First-principles data

Compound & Symmetry & Method & Remark & Average electron effective mass [m_e] \\
\hline
LiZrIrSi & F-43m & HSE & - & 0.44 \\
CaPb₄Se₂S₃ & C2/m, monoclinic & GGA-PBEsol & doubtful & 0.22 \\
HgP₂ & Pna2₁, orthorhombic & LDA & doubtful & 0.60 \\
NaC2Se2 & C2/m & r²SCAN & doubtful & 1.84 \\